As4Se3 [R-3m] was studied in LDA (remark: doubtful: it relaxed to a cell whose proportions differ from the given one's by over 8%), where its atomic volume equals 22.1 Å3/atom.
Within r2SCAN, NiAg2Sn4 [C2/m] is found to have a bulk modulus B0 of 75 GPa.
Within PBEsol, Ba2IrPtIn4 [Amm2] is found to have an atomic volume of 25.6 Å3/atom.
K4HClBr2 [P2/m] was studied in PET-OMAD-S (machine-learned potential), where its bulk modulus B0 equals 14 GPa.
Within PBEsol, Nb5Mn4Ni intermetallic [P4/mmm, No. 123] is found to have a density of electronic states g(E) within roughly 0.2 eV on either side of the Fermi level of 0.679 states/eV per atom.
the yttrium zirconium germanide YZrGe [P4/nmm, No. 129] was studied in PBEsol, where its density of electronic states g(E) within roughly 0.2 eV on either side of the Fermi level equals 0.899 states/eV per atom, its arithmetic mean of the Voigt and Reuss shear moduli equals 45.89 GPa, its VRH Young's modulus equals 117.4 GPa, its c11 equals 131.2 GPa, its c12 equals 77.30 GPa and its c13 equals 49.30 GPa.
C26H26I2N2S3 [P-1] was studied in HSE06+D3(BJ), where its computed bandgap equals 1.52 eV.
Within r2SCAN+D3(BJ), C10H4Cl5NO2S [P-1, No. 2] (-1% [001] uniaxial strain) is found to have a lowest Γ-point phonon frequency excluding acoustic modes (imaginary reported as negative) of 32.27 cm-1.